First-principles data

[r²SCAN+rVV10] α-cristobalite SiO2(101) surface with 4.9 single silanol groups per nm², band of the Si-O stretch of OH bonded to Si (mixed with the bend of OH bonded to Si; motion of the slab's own bonds; 5 modes per cell) at the reacting site before the step Hf-O-H* + AlMe3 → Hf-O-AlMe2* + CH4 (earlier: HfCl4 binds at O-H and loses Cl as HCl, then H2O replaces the grafted group's Cl with OH, releasing HCl (three times)), cell covering 1.6 square nanometres: ⟨d⟩ of the stretching bonds = 1.622 Å, Cartesian IFC between the bonded atoms in the bond direction = 27.3 eV/Å², relative contribution of the named vibration to the band = 61 %
[rev-vdW-DF2] otherwise H-covered Si(111), band of the antisymmetric Si-H stretch of SiH2 bonded to two Si (one mode per cell) at the reacting site after the step Si2H6(g) → Si2H5* + H* (at two neighbouring top atoms (bare Si and bare Si)), 1.2 nm² cell (remark: the product may have lower forms): ⟨d⟩ of the stretching bonds = 1.502 Å